Simulation summary

GdCu$_5$ (space group F$\bar{4}$3m), hydrogen interstitial
functional: r²SCAN
binding energy of a single interstitial H atom: 0.07 eV
ΔV on adding one H atom: 3.1 Å3
net spin moment change of the simulation cell after inserting one hydrogen atom: 0.00 Bohr magnetons

BeAl$_4$B$_2$O$_{10}$ (space group P$\bar{1}$), hydrogen interstitial
functional: r²SCAN
binding energy of a single interstitial H atom: -3.90 eV
ΔV on adding one H atom: 3.5 Å3
net spin moment change of the simulation cell after inserting one hydrogen atom: 1 Bohr magnetons

NdScTe$_3$ (space group Cmcm), hydrogen interstitial
functional: LDA
remark: 4f moments left out
binding energy of a single interstitial H atom: -0.70 eV
ΔV on adding one H atom: 2.6 Å3
net spin moment change of the simulation cell after inserting one hydrogen atom: 0.00 Bohr magnetons

Mo3Ge4Si2 (space group I4/mmm), interstitial H
functional: r²SCAN
binding energy of a single interstitial H atom: -0.79 eV
ΔV on adding one H atom: 3.3 Å3
net spin moment change of the simulation cell after inserting one hydrogen atom: 0.00 Bohr magnetons

CmAl$_4$ (space group Imma), hydrogen interstitial
functional: r²SCAN
binding energy of a single interstitial H atom: -0.29 eV
ΔV on adding one H atom: 3.0 Å3
net spin moment change of the simulation cell after inserting one hydrogen atom: 0.07 Bohr magnetons

Pr$_2$ScPt$_2$ (space group C2/m), hydrogen interstitial
functional: r²SCAN
remark: 4f moments left out
binding energy of a single interstitial H atom: 0.91 eV
ΔV on adding one H atom: 2.1 Å3
net spin moment change of the simulation cell after inserting one hydrogen atom: -0.57 Bohr magnetons

ordered Ta$_{0.8}$Nb$_{0.2}$C (space group P6$_3$/mmc), hydrogen interstitial
functional: r²SCAN
binding energy of a single interstitial H atom: -1.01 eV
ΔV on adding one H atom: 2.1 Å3
net spin moment change of the simulation cell after inserting one hydrogen atom: 0.00 Bohr magnetons

B$_2$CN$_2$ (space group R3m), hydrogen interstitial
functional: r²SCAN
binding energy of a single interstitial H atom: -4.52 eV
ΔV on adding one H atom: 5.3 Å3
net spin moment change of the simulation cell after inserting one hydrogen atom: 1 Bohr magnetons

Pd$_3$Tl (space group Pm$\bar{3}$m), hydrogen interstitial
functional: r²SCAN
binding energy of a single interstitial H atom: 0.57 eV
ΔV on adding one H atom: 2.1 Å3
net spin moment change of the simulation cell after inserting one hydrogen atom: 0.00 Bohr magnetons

PaIr$_2$Si$_2$ (space group I4/mmm), hydrogen interstitial
functional: r²SCAN
binding energy of a single interstitial H atom: -0.65 eV
ΔV on adding one H atom: 1.9 Å3
net spin moment change of the simulation cell after inserting one hydrogen atom: 0.00 Bohr magnetons

LuHfCu$_4$ (space group P4/mmm), hydrogen interstitial
functional: r²SCAN
binding energy of a single interstitial H atom: 0.32 eV
ΔV on adding one H atom: 1.5 Å3

ordered Zr$_{0.2}$Ti$_{0.8}$C (space group I4/m), hydrogen interstitial
functional: r²SCAN
binding energy of a single interstitial H atom: -0.78 eV
ΔV on adding one H atom: 2.7 Å3
net spin moment change of the simulation cell after inserting one hydrogen atom: 0.00 Bohr magnetons

LaCo$_2$Ga$_8$ (space group Pbam), hydrogen interstitial
functional: r²SCAN
binding energy of a single interstitial H atom: -0.52 eV
ΔV on adding one H atom: 3.6 Å3
net spin moment change of the simulation cell after inserting one hydrogen atom: 0.00 Bohr magnetons

DyNi12B6 (space group R-3m), interstitial H
functional: r²SCAN
remark: 4f moments left out
binding energy of a single interstitial H atom: -0.05 eV
ΔV on adding one H atom: 2.4 Å3
net spin moment change of the simulation cell after inserting one hydrogen atom: 0.00 Bohr magnetons

CaLaNi$_4$ (space group R$\bar{3}$m), hydrogen interstitial
functional: r²SCAN
binding energy of a single interstitial H atom: 0.41 eV
ΔV on adding one H atom: 5.3 Å3
net spin moment change of the simulation cell after inserting one hydrogen atom: 0.00 Bohr magnetons

YIr2Si2 (space group P4/nmm), interstitial H
functional: r²SCAN
binding energy of a single interstitial H atom: -0.39 eV
ΔV on adding one H atom: 2.2 Å3
net spin moment change of the simulation cell after inserting one hydrogen atom: 0.00 Bohr magnetons